{"formula": "CaGa2AlON3", "sg": "P3m1, no. 156", "xc": "DFT (r2SCAN)", "cohesive energy [eV per atom]": 5.02}
{"formula": "Ba3Sr6Pt", "sg": "R-3m, no. 166", "xc": "DFT (r2SCAN)", "cohesive energy [eV per atom]": 2.48}
{"formula": "AgRh2Ir3Sb4Te8", "sg": "P-3, no. 147", "xc": "r2SCAN+rVV10", "cohesive energy [eV per atom]": 4.19, "density of states at the Fermi level [per eV per atom]": 0.156}